First-principles data

We ran r2SCAN+rVV10 on Er4 Sb3 in No. 220 and found that its imaginary part of the interband dielectric function at 3 eV is 13 and its imaginary part of the interband dielectric function at 5 eV is 11.

We ran HSE on C₄H₉Br₂NO₂Pb₂ in No. 2 and found that its computed electronic band gap is 4.02 eV.

When Ag2 Au1 La3 in No. 65 is calculated with r²SCAN, the imaginary part of the interband dielectric function at 0.5 eV is 47, the imaginary part of the interband dielectric function at 0.75 eV is 32, the imaginary part of the interband dielectric function at 1 eV is 24, the imaginary part of the interband dielectric function at 1.25 eV is 19, the imaginary part of the interband dielectric function at 1.5 eV is 15 and the imaginary part of the interband dielectric function at 2 eV is 14.

When Al1 Ca1 Sn1 in No. 62 is calculated with r²SCAN, the computed electronic band gap is 0.00 eV.

We ran r²SCAN on Co1 Hf2 Zn1 in No. 123 and found that its imaginary part of the interband dielectric function at 3 eV is 17 and its imaginary part of the interband dielectric function at 5 eV is 9.3.

When Cu2 Ga1 Pt1 in No. 123 is calculated with r²SCAN, the absorption cross section per particle volume (C_abs/V) for a small sphere immersed in water, 400 to 700 nm is 19 μm²/μm³ and the absorption cross section per particle volume (C_abs/V) for a small sphere immersed in water, 700 to 1350 nm is 4.4 μm²/μm³.

We ran r²SCAN on Sc6HfZr5 in C2/m and found that its Re(ε) at 633 nm is -6.1 and its absorptive part ε2 of the complex permittivity for 633 nm light is 14.

We ran r²SCAN on La2 Mg2 Sn3 in No. 12 and found that its tin 5p occupation number per atom is 3.4 and its Sn 5p-band center vs. EF (occupied states) is -1.50 eV.

We ran r²SCAN on Cr2 In1 Na3 Se6 in No. 12 and found that its mean local plus induced spin moment per Cr atom is 3 μ_B.

We ran r²SCAN on Se1 Si1 U1 in No. 139 and found that its reflectance at a wavelength of 450 nm is 36 %, its reflectance at a wavelength of 550 nm is 40 %, its reflectance at a wavelength of 633 nm is 42 % and its reflectance at a wavelength of 650 nm is 42 %.

When Ni2 Ti1 Zn1 in No. 225 is calculated with r²SCAN, the shear modulus μ is 61.5 GPa, the E-modulus is 165 GPa, the ν is 0.35, the density is 7.80 g/cm³, the bulk modulus of elasticity is 179 GPa and the universal anisotropic index is 2.5.

We ran r2SCAN+U on Mn2 O24 P6 Ti1 V3 in No. 1 and found that its C11 is 199 GPa, its C12 is 113 GPa, its C13 is 97.9 GPa, its C22 is 206 GPa, its C23 is 111 GPa and its C33 is 226 GPa.